Calculated properties

Crystal  Case  Theory  Remark  Log10 of the prefactor of the forward reaction in s⁻¹ (250 °C)  Log10 of the rate constant of the forward reaction in s⁻¹ (250 °C)
TiN(100) (clean surface)  reaction C8H17S* → C8H16 + SH* at a full inhibitor layer of 1-octanethiol (bound by OctSH → C8H17S* + ½ H2; 5.6 per nm²), 1.78 nm² supercell  transition-state theory on r²SCAN+rVV10  this method missed its lab check on layers' densities and losses; with estimated vibrations  13.6  -15.6
clean CoSi2(111) whose top three atomic planes are Si, Co and Si, in that order  reaction C4H9S* → C4H8 + SH* at a full inhibitor layer of butanethiol (bound by BuSH → C4H9S* + H*; 3.6 per nm²), 1.10 nm² supercell  transition-state theory on r²SCAN+rVV10  this method missed its lab check on layers' densities and losses; a higher saddle may lie on the way; a structure isn't fully relaxed  13.6  -1.4